DFT results

MgCd$_3$S$_3$Se in P3m1, P = 2 GPa; HSE03 (remark: without LO-TO splitting); highest phonon wavenumber at q = 0 (without LO–TO splitting): 332 cm^-1